Computed values

K2CoPdF6 in P4/mmm, #123 was studied in r2SCAN linear response, Monte Carlo, where its Néel temperature by linear response equals 557 K.

MnFeBr4 in P21212, #18 (element: Fe) was studied in r2SCAN+U+V (U and V by linear response), where its largest moment of an atom by r2SCAN+U+V equals 4.61 μB.

Within r2SCAN meta-GGA, VOF in Pmn21, #31 is found to have a largest atomic moment of 1.52 μB, a magnetisation of 0.72 T, a size of the spin polarisation at Fermi level of 100 % and a lead of parallel spins over the best other order of 4 meV per magnetic atom.

Within r2SCAN meta-GGA, NiIr3AlSi3 in R3, #146 is found to have a volume of 13.0 Å³ per atom.

Ba5Te3F4 in P4/mmm, #123 was studied in HSE06 hybrid DFT, where its calculated band gap equals 2.22 eV.

Within HSEsol, CsAgSe in P4/nmm, #129 is found to have a calculated least direct gap of 1.62 eV, a density of 6.01 g/cm³ and an energy above competing phases of 18 meV/atom.

Within r2SCAN meta-GGA, Zr2TiB6 in P6/mmm, #191 is found to have an energy of formation of -1.05 eV per atom.

Fr3AlCl6 in P21/m, #11 was studied in r2SCAN+rVV10, where its density equals 4.40 g/cm³ and its energy above competing phases equals 39 meV/atom.